DFT results

Formula & System & Method & Remark & Initial-state Ga 1s binding-energy shift (relative to its element's mean in the defect-free film) [eV] & Initial-state Ga 1s binding-energy shift (relative to the same atom without the defect) [eV] \\
\hline
low-density a-InGaZnO4 (ρ = 4.75 g/cm³) & Ga atom (bonded to 4 O; 2.82 Å from the defect) at interstitial H (charge -1; as a hydroxyl; nearest metals Ga at 2.3 Å, Zn at 2.5 Å, Ga at 2.7 Å, Ga at 2.8 Å and Zn at 3.0 Å) & DFT (r2SCAN) & not checked against measurements; a learned potential made the glass; it may ionize in a larger cell; metals trap two of the electrons, and in HSE06 such forms are almost never as stable as charge +1; includes a lasting rearrangement of the glass; without the cell's charged background, about 0.2 eV higher per unit of positive charge; with the core hole its sign may differ & -0.21 & -0.21 \\